{"formula": "KZrS2", "sg": "R-3m", "case": "(10-14) surface", "xc": "r2SCAN", "surface energy γ [J/m²]": 0.35}
{"formula": "tetragonal Ca2TiO4(101) surface", "sg": "I4/mmm, No. 139", "xc": "r2SCAN", "remark": "perhaps lowered by a distortion", "surface energy γ [J/m²]": 0.97}